Computed values

At the r²SCAN+rVV10 level, tetragonal BiEu2Ba2SbO (I4mm) shows a Sb 5p orbital occupancy per atom of 4.4, a normalized first moment of the occupied Sb 5p projected density of states about EF of -2.24 eV, an O 2p orbital occupancy per atom of 4.9 and a normalized first moment of the occupied O 2p projected density of states about EF of -4.31 eV. According to r²SCAN, NiGa5 (I4/mcm) has a Ni 3d orbital occupancy per atom of 8.8, a normalized first moment of the occupied Ni 3d projected density of states about EF of -2.61 eV, a Ga 4s orbital occupancy per atom of 1.1, a normalized first moment of the occupied Ga 4s projected density of states about EF of -6.31 eV, a Ga 4p orbital occupancy per atom of 2.0 and a normalized first moment of the occupied Ga 4p projected density of states about EF of -4.43 eV. At the r²SCAN level, orthorhombic Ca2TlNaF8 (Pmmm) shows a Tl 6s orbital occupancy per atom of 0.6, an occupied Tl 6s band center relative to the valence band maximum of -5.43 eV, a Tl 6p orbital occupancy per atom of 0.5, an occupied Tl 6p band center relative to the valence band maximum of -3.46 eV, a F 2p orbital occupancy per atom of 5.7 and an occupied F 2p band center relative to the valence band maximum of -1.96 eV. According to r²SCAN+U, triclinic Mo2MgAg4Te8O24 (P1) has a Te 5p orbital occupancy per atom of 1.9, an occupied Te 5p band center relative to the valence band maximum of -5.15 eV, an O 2p orbital occupancy per atom of 5.0 and an occupied O 2p band center relative to the valence band maximum of -3.72 eV. According to r²SCAN, tetragonal Al3ZnSr (I-4m2) has a Zn 3d orbital occupancy per atom of 9.9, a normalized first moment of the occupied Zn 3d projected density of states about EF of -7.47 eV, an Al 3p orbital occupancy per atom of 2.7 and a normalized first moment of the occupied Al 3p projected density of states about EF of -2.69 eV. At the r²SCAN+U level, triclinic V5FeO12 (P1) shows a Fe 3d orbital occupancy per atom of 6.1, an occupied Fe 3d band center relative to the valence band maximum of -4.36 eV, a V 3d orbital occupancy per atom of 3.0, an occupied V 3d band center relative to the valence band maximum of -5.06 eV, an O 2p orbital occupancy per atom of 4.8 and an occupied O 2p band center relative to the valence band maximum of -5.00 eV. According to r²SCAN, monoclinic Ni5Pr2B4 (C2/m) has a Pr 5d orbital occupancy per atom of 2.3, a normalized first moment of the occupied Pr 5d projected density of states about EF of -2.85 eV, a Ni 3d orbital occupancy per atom of 8.8, a normalized first moment of the occupied Ni 3d projected density of states about EF of -2.23 eV, a B 2p orbital occupancy per atom of 2.7 and a normalized first moment of the occupied B 2p projected density of states about EF of -4.35 eV. According to r²SCAN+rVV10, monoclinic IrPtTe4 (P2/m) has a Pt 5d orbital occupancy per atom of 8.9, a normalized first moment of the occupied Pt 5d projected density of states about EF of -3.94 eV, an Ir 5d orbital occupancy per atom of 8.1, a normalized first moment of the occupied Ir 5d projected density of states about EF of -2.82 eV, a Te 5s orbital occupancy per atom of 1.9 and a normalized first moment of the occupied Te 5s projected density of states about EF of -11.66 eV.